First-principles data

Sr$_{2}$CaMgO$_{4}$ [I-4m2] | RPA@r²SCAN (remark: doubtful: the cell and its end members may not have kept one structure) | SrCaO$_{2}$–SrMgO$_{2}$ mixing energy (I41/amd endmembers as reference) 27.21 meV/atom